{"formula": "gas-phase dissociative ionization e⁻ + Rh(acac)(C2H4) → Rh(C2H4) + acac⁺ (rearranged) + 2 e⁻", "case": "acac: acetylacetonato", "xc": "ωB97M-V//ωB97X-D3(BJ)", "remark": "not checked against measurements", "0 K thermochemical limit for the reaction [eV]": 11.65}
{"formula": "reaction SiCl(NH₃)(g) + e⁻ → SiCl⁻(g) + NH₃(g)", "xc": "r2SCAN-D4//ωB97X-D3(BJ)", "remark": "not checked against measurements", "0 K thermochemical limit for the reaction [eV]": -0.41}
{"formula": "the gas-phase dissociative ionization e⁻ + TaFCl3 → TaFCl2⁺ + Cl + 2 e⁻", "xc": "B2GP-PLYP-D3(BJ)//ωB97X-D3(BJ)", "remark": "not checked against measurements", "0 K thermochemical limit for the reaction [eV]": 12.00}
{"formula": "gas-phase dissociative ionization e⁻ + Mg(OH)(OtBu) → Mg(OH)⁺ + OtBu + 2 e⁻", "xc": "B2GP-PLYP-D3(BJ)//ωB97X-D3(BJ)", "remark": "not checked against measurements", "0 K thermochemical limit for the reaction [eV]": 11.63}
{"formula": "gas-phase dissociative electron attachment e⁻ + Si(NH2)(OMe) → Si(NH2)⁻ + OCH3", "xc": "PBE0-D3(BJ)//ωB97X-D3(BJ)", "remark": "not checked against measurements; a ground state's spin is unsure", "0 K thermochemical limit for the reaction [eV]": 4.25}
{"formula": "gas-phase dissociative electron attachment e⁻ + SiMe(OMe)2 → SiMe(OMe) + OCH3⁻", "xc": "PBE0-D3(BJ)//ωB97X-D3(BJ)", "remark": "not checked against measurements", "0 K thermochemical limit for the reaction [eV]": 1.92}
{"formula": "the gas-phase dissociative electron attachment e⁻ + LuMe3 → LuMe2 + CH3⁻", "xc": "ωB97M-V//ωB97X-D3(BJ)", "remark": "not checked against measurements", "0 K thermochemical limit for the reaction [eV]": 2.85}
{"formula": "the gas-phase dissociative electron attachment e⁻ + Ru(MeCp) → Ru⁻ + MeCp", "xc": "CCSD(T)//ωB97X-D3(BJ)", "remark": "not checked against measurements; some of this molecule's thresholds have a large triples correction; an atom's spin-orbit lowering may be too small", "0 K thermochemical limit for the reaction [eV]": 2.37}
{"formula": "gas-phase dissociative ionization e⁻ + Hf(NH2)(NMe2)2 → Hf(NH2)(NMe2)⁺ + NMe2 + 2 e⁻", "xc": "B2GP-PLYP-D3(BJ)//ωB97X-D3(BJ)", "remark": "not checked against measurements", "0 K thermochemical limit for the reaction [eV]": 9.80}
{"formula": "the gas-phase dissociative ionization e⁻ + RhBr2 → RhBr + Br⁺ + 2 e⁻", "xc": "B2GP-PLYP-D3(BJ)//ωB97X-D3(BJ)", "remark": "not checked against measurements", "0 K thermochemical limit for the reaction [eV]": 14.09}
{"formula": "gas-phase dissociative ionization e⁻ + CF3C≡CH → CF3CC + H⁺ + 2 e⁻", "case": "parent molecule: 3,3,3-trifluoropropyne", "xc": "CCSD(T)//ωB97X-D3(BJ)", "0 K thermochemical limit for the reaction [eV]": 19.36}
{"formula": "reaction TaCl₄(O₂CH)(g) + e⁻ → TaCl₄⁻(g) + O₂CH(g)", "xc": "r2SCAN-D4//ωB97X-D3(BJ)", "remark": "not checked against measurements; a ground state's spin is unsure", "0 K thermochemical limit for the reaction [eV]": 2.38}